Pd3B (space group Pnma) by HSE03 => density of states within about 0.4 eV of the Fermi level 0.291 states/eV per atom
NiCu<sub>6</sub>Zn (space group #123), neutral nickel-on-zinc antisite defect, periodic cell with 32 atoms by BLYP => density of states within about 0.4 eV of the Fermi level 0.357 states/eV per atom
W (space group Pm-3n), La substituting for W (12-fold site), 6.25% La by HISS => density of states within about 0.4 eV of the Fermi level 0.515 states/eV per atom
Ti4MoC5 (space group R-3m), W substituting for Ti (site 1 of 2), 1 in 16 by OFR2 => density of states within about 0.4 eV of the Fermi level 0.298 states/eV per atom
Mo3ReS4Se4 (space group P3m1), I-on-Se substitution (ISe) (site 3 of 4), 1 in 12 by HSE12s => density of states within about 0.4 eV of the Fermi level 0.384 states/eV per atom
IrAu<sub>8</sub> (space group #139), copper dopant on a gold site (next to 11 Au and 1 Ir), Cu doping level: 12.5% by HISS => density of states within about 0.4 eV of the Fermi level 0.359 states/eV per atom
URuSb (space group #189) by MS1 => density of states within about 0.4 eV of the Fermi level 1.290 states/eV per atom, spin polarisation near the Fermi level 70.21 %, largest spin moment on one atom 2.083 μB
Nb<sub>4</sub>AlGeC<sub>2</sub> (space group #187), neutral niobium-on-germanium antisite defect, periodic cell with 32 atoms by HSE06 => density of states within about 0.4 eV of the Fermi level 0.312 states/eV per atom